Pd5CdSe (P4/mmm), on the lattice of Pd5InSe / rSCAN / near-Fermi-level density of states (DOS, window half-width ≈ 0.2 eV): 0.305 states/eV per atom
rhombohedral AlGa4PSb4 (R3m, No. 160) / r2SCAN+SOC / near-Fermi-level density of states (DOS, window half-width ≈ 0.2 eV): 0.020 states/eV per atom
Ag4SnSb (P4/mmm), +1% biaxial strain in the (110) plane / r2SCAN meta-GGA / near-Fermi-level density of states (DOS, window half-width ≈ 0.2 eV): 0.336 states/eV per atom / strain energy: 1.142 meV/atom / average in-plane stress (tensile positive): 0.822 GPa
orthorhombic CrVB2 (Amm2, No. 38), at a pressure of 2.5 GPa / DFT (PBEsol) / near-Fermi-level density of states (DOS, window half-width ≈ 0.2 eV): 0.542 states/eV per atom / average vF: 3.557 10⁵ m/s
Ti2ZrS5Se (P3m1) / DFT-LDA / near-Fermi-level density of states (DOS, window half-width ≈ 0.2 eV): 0.169 states/eV per atom
MgHf3C (Pm-3m) / HISS+SOC / near-Fermi-level density of states (DOS, window half-width ≈ 0.2 eV): 0.337 states/eV per atom
hexagonal GaNb2 (P-62m, No. 189), in the Nb2Si lattice / DFT (PBEsol) / near-Fermi-level density of states (DOS, window half-width ≈ 0.2 eV): 0.627 states/eV per atom
hexagonal PdSrAs (P6_3/mmc, No. 194), in the SrPdP lattice / r2SCAN+SOC / near-Fermi-level density of states (DOS, window half-width ≈ 0.2 eV): 0.499 states/eV per atom